Simulation summary

Crystal; lab value; Theory; Calculated minimum direct energy gap [eV]; ρ [g/cm^3]; Formation energy with respect to competing phases [meV atom⁻¹]
monoclinic yttrium(III) oxide; "density 5.43 g/cm³ (monoclinic); Y2O3 (Ia-3): band gap 5.6 eV (approximate value)"; PBE0; 6.59; 5.49; 47